DFT results

Compound	System	Method	Most positive spin population of an individual chlorine atom from Hirshfeld analysis	Hirshfeld spin density on py
gaseous WCl5(py)	name: pentachloro(pyridine)tungsten	ωB97X-D3(BJ)	0.08	0.02